{"formula": "Mo3Si4", "sg": "I4/mmm", "case": "wavelength: 1550, thickness: 10", "xc": "PBEsol", "planar-surface αs [%]": 48, "luminous transmittance in daylight (10 nm film) [%]": 20, "energy width of the hyperbolic regime [eV]": 0.00, "reflectivity difference ΔR between polarisations at λ = 1550 nm [points]": 4}